compound & case & theory & remark & core-level Mo 3d5/2 binding energy (from the Fermi level, calibrated to one measured line) [eV] & core-level Mo 3d5/2 binding-energy shift (relative to the substrate's own line) [eV] \\
\hline
bare Mo(110) surface & surface Mo atom (bonded to 10 Mo, and to 3 C of the adsorbate; level with the adsorbate-free surface's top heavy atom) beside intact adsorbed PhSH, 0.89 nm⁻² coverage & PBEsol ΔSCF on r2SCAN+rVV10 geometries & its lab check passed, but had no case like this; at best metastable, as a reacted form is lower & 227.70 & -0.20 \\